PBEsol ΔSCF on r2SCAN+rVV10 geometries run on bare Co(0001), surface Co atom (bonded to 9 Co, and to 2 C of the adsorbate; 0.2 Å above the adsorbate-free surface's top heavy atom; one of 2 alike) beside intact adsorbed benzotriazole, coverage 1.19 per nm² (remark: its lab check passed, but had no case like this; its calibration, in a metal, may not carry over; about the mean of a spin-split line) finished: Co 2p3/2 binding energy (referenced to the Fermi level, calibrated to one measured line) = 778.20 eV